formula	system	functional	remark	F 1s core ionization energy (relative to the vacuum level of the surface with no adsorbate, calibrated using one experimental peak) [eV]
amorphous Al2O3 with 7.2 F per nm²	surface F atom (bonded to 2 Al; 2.4 Å below the adsorbate-free surface's top heavy atom) beside intact adsorbed BCl3, coverage 0.90 per nm²	HSE06 ΔSCF on r2SCAN+rVV10 geometries	its lab check passed, but had no case like this; one small patch, and a learned potential made the glass; the surface is metastable, as it has a lower form; partly dissociated, with a bond stretched by over 18%; at best metastable, as a reacted form is lower; a bond of the surface opens	692.99
am-SiO2 with a surface OH concentration of 4.1 per nm²	F atom (in a molecule with no bond to the surface; bonded to C; F-C 1.31 Å; one of 4 alike) of intact adsorbed hexafluorobutadiene, surface coverage 0.69 nm⁻²	PBEsol ΔSCF on r2SCAN+rVV10 geometries	its lab check passed, but had no case like this; one small patch, and a learned potential made the glass; the surface is metastable, as it has a lower form	693.89
bare monoclinic HfO2(-111)	F atom (in C5HF6O2; bonded to C; F-C 1.34 Å; one of 3 alike) of reacted hexafluoroacetylacetone (enol) (split into C5HF6O2 (on Hf) and H (on O)), coverage 0.76 per nm²	HSE06 ΔSCF on r2SCAN+rVV10 geometries	its lab check passed, but had no case like this; other products may be lower	693.56
H-terminated Si(100)-(2×1) (one H per dimer atom)	F atom (in C2HF3O2; bonded to C; one of 3 alike) of reacted CF3COOH (inserted into a surface Si-Si bond), surface coverage 0.85 nm⁻²	r2SCAN ΔSCF on r2SCAN+rVV10 geometries	other products may be lower	692.72